DFT results

## anatase TiO2 with 1 Nd for Ti and 1 F for O in 8 formula units, lowest arrangement found, stress-free, space group Cm
GGA-PBEsol results
remark: not checked against measurements
minimum Γ-point optical phonon wavenumber (24-atom cell, without LO/TO splitting): 27 cm⁻¹
frequency of the highest zone-center optical mode (24 atoms per cell, no LO/TO splitting): 814 cm⁻¹